compound & symmetry & system & theory & remark & result \\
\hline
Mn2ZnC(11-20) & R-3m & film thickness 8.4 Å & DFT (PBEsol) & - & mean distance to the nearest neighbour 2.058 Å; distance between the film's outermost nuclei 7.092 Å; shortest distance between two atoms 1.857 Å \\
Cu2ZrS3(100) & C2/m & film thickness 9.1 Å & hybrid DFT (HSE06) & - & mean distance to the nearest neighbour 2.283 Å; distance between the film's outermost nuclei 7.121 Å; shortest distance between two atoms 2.222 Å \\
Ba4In2O(001) & I4_1/amd & film thickness 22.8 Å & DFT (r2SCAN) & - & mean distance to the nearest neighbour 2.963 Å; distance between the film's outermost nuclei 21.02 Å; shortest distance between two atoms 2.680 Å \\
AuCuSnBi(11-20) & P3m1 & film thickness 4.4 Å & DFT (r2SCAN) & - & mean distance to the nearest neighbour 2.584 Å; distance between the film's outermost nuclei 2.737 Å; shortest distance between two atoms 2.548 Å \\
Ga3Al2P4Sb(010) & Imm2 & film thickness 7.9 Å & DFT (r2SCAN) & - & mean distance to the nearest neighbour 2.368 Å; distance between the film's outermost nuclei 6.977 Å; shortest distance between two atoms 2.322 Å \\
La2ZnRhO6(010) & P2_1/c & film thickness 5.7 Å & DFT (r2SCAN) & - & mean distance to the nearest neighbour 2.028 Å; distance between the film's outermost nuclei 4.837 Å; shortest distance between two atoms 1.917 Å \\
NaGdSe2(11-20) & R-3m & film thickness 4.1 Å & DFT (PBEsol) & - & mean distance to the nearest neighbour 2.739 Å; distance between the film's outermost nuclei 2.312 Å; shortest distance between two atoms 2.696 Å \\
MgCoO3(0001) & R-3 & film thickness 9.0 Å & DFT (r2SCAN) & - & mean distance to the nearest neighbour 1.878 Å; distance between the film's outermost nuclei 6.707 Å; shortest distance between two atoms 1.786 Å \\
IrIn3(010) & Pnma & film thickness 4.2 Å & DFT (PBEsol) & - & mean distance to the nearest neighbour 2.703 Å; distance between the film's outermost nuclei 3.350 Å; shortest distance between two atoms 2.682 Å \\
KHg2AlS4(001) & I222 & film thickness 12.7 Å & hybrid DFT (HSE06) & - & mean distance to the nearest neighbour 2.429 Å; distance between the film's outermost nuclei 11.96 Å; shortest distance between two atoms 2.270 Å \\
ScTi2N2(010) & Immm & film thickness 6.2 Å & DFT (r2SCAN) & - & mean distance to the nearest neighbour 2.076 Å; distance between the film's outermost nuclei 4.288 Å; shortest distance between two atoms 2.004 Å \\
Hf4Zr2CN5(010) & C2/m & film thickness 9.6 Å & DFT (r2SCAN) & - & mean distance to the nearest neighbour 2.209 Å; distance between the film's outermost nuclei 7.938 Å; shortest distance between two atoms 2.166 Å \\
Y6PdBi2(10-10) & P-62m & film thickness 21.7 Å & DFT (r2SCAN) & - & mean distance to the nearest neighbour 3.074 Å; distance between the film's outermost nuclei 20.09 Å; shortest distance between two atoms 2.826 Å \\
ZrNbRu2(110) & Fm-3m & film thickness 6.7 Å & DFT (r2SCAN) & - & mean distance to the nearest neighbour 2.701 Å; distance between the film's outermost nuclei 4.857 Å; shortest distance between two atoms 2.622 Å \\
L12 Fe3Ge(311) & - & film thickness 4.3 Å & DFT (PBEsol) & doubtful: the cells may differ in a second way, such as a distortion that only some of them made, so their differences needn't come from the stated change & mean distance to the nearest neighbour 2.390 Å; distance between the film's outermost nuclei 3.535 Å; shortest distance between two atoms 2.359 Å \\
Sr2SbBr & - & film, in (001) orientation,, approximately 10 Å thick, {100} in cubic notation, with arsenic replacing the outermost antimony & DFT (PBEsol) & - & mean distance to the nearest neighbour 3.149 Å; height between the outermost atoms 6.677 Å; distance from a replaced site to the nearest atom of the rest of the film 3.026 Å \\
MgLaCu2Ga2(10-10) & P-3m1 & film thickness 11.0 Å & DFT (r2SCAN) & - & mean distance to the nearest neighbour 2.594 Å; distance between the film's outermost nuclei 9.686 Å; shortest distance between two atoms 2.369 Å \\
Ag2SiTe3(010) & Cc & film thickness 6.6 Å & DFT (r2SCAN) & - & mean distance to the nearest neighbour 2.569 Å; distance between the film's outermost nuclei 5.282 Å; shortest distance between two atoms 2.464 Å \\
LaPdSb2 & - & film, in (100) orientation,, about 9 Å thick, with bismuth in place of the outermost antimony & DFT (PBEsol) & - & mean distance to the nearest neighbour 2.830 Å; height between the outermost atoms 7.770 Å; distance from a replaced site to the nearest atom of the rest of the film 2.718 Å \\
TiAg2(10-11) & P6/mmm & film thickness 4.5 Å & DFT (r2SCAN) & - & mean distance to the nearest neighbour 2.613 Å; distance between the film's outermost nuclei 2.950 Å; shortest distance between two atoms 2.380 Å \\
Sr6RhSb2 & - & film, in (10-10) orientation,, thickness: approx. 8 Å, indexing: ordered cell, substitution: Ba for outermost Sr & DFT (PBEsol) & - & mean distance to the nearest neighbour 3.221 Å; height between the outermost atoms 6.809 Å; distance from a replaced site to the nearest atom of the rest of the film 3.261 Å \\
WTiO4(100) & P2_12_12 & film thickness 7.0 Å & DFT (r2SCAN) & - & mean distance to the nearest neighbour 1.867 Å; distance between the film's outermost nuclei 6.981 Å; shortest distance between two atoms 1.819 Å \\
Ca4Ag2InGa(11-20) & R-3m & film thickness 13.0 Å & DFT (r2SCAN) & - & mean distance to the nearest neighbour 3.102 Å; distance between the film's outermost nuclei 10.75 Å; shortest distance between two atoms 2.930 Å \\
CaNiAgGe(100) & P4/nmm & film thickness 9.8 Å & DFT (r2SCAN) & - & mean distance to the nearest neighbour 2.530 Å; distance between the film's outermost nuclei 8.430 Å; shortest distance between two atoms 2.243 Å \\